Simulation summary

r2SCAN+U run on monoclinic CoSnTa2O8 [C2/c] finished: volume = 11.5 Å^3/atom
r2SCAN+rVV10 run on rhombohedral NaGaGeAs2 [R3m], (11-20) surface plane finished: surface energy per unit area = 0.96 J m⁻²
anisotropic Eliashberg theory in r2SCAN run on Sc3O2S2 [C2/m] finished: anisotropic Eliashberg Tc (r2SCAN, with any spin-orbit correction) = 4.2 K
r2SCAN+rVV10 run on monoclinic Ag2GeTe3 [Cc], (22-1) surface plane finished: surface energy per unit area = 0.40 J m⁻²
r2SCAN+U run on rhombohedral MgMn5O7F [R3m] finished: volume = 11.4 Å^3/atom
vdW-DF-cx run on monoclinic Ta3SeS8 [P2_1/m] finished: volume = 18.1 Å^3/atom
r2SCAN+rVV10 run on orthorhombic Na2PdTe2 [Immm], non-spin-polarized finished: D_calc = 5.06 g/cm^3, energy of cohesion = 3.11 eV per atom, DOS at EF = 0.056 per eV per atom
r2SCAN+rVV10 run on monoclinic Gd2RhIrB4 [P2_1/m] (remark: the magnetic order is undecided) finished: total magnetic moment per atom = 1.75 μ_B/atom
HSE06 run on cubic K4ZnGa12P10 [I-43m] finished: calculated minimum vertical gap between the valence and conduction bands = 1.78 eV
r2SCAN run on cubic Ca2Ta2O6F [Fd-3m] finished: total magnetic moment per atom = 0.09 μ_B/atom
r2SCAN run on Ca5Sm2Rh [C2/m], (40-1) surface finished: work function φ = 2.94 eV
r2SCAN run on rhombohedral Na2CN2 (disodium cyanamide) [R-3m] finished: enthalpy of formation = -0.55 eV per atom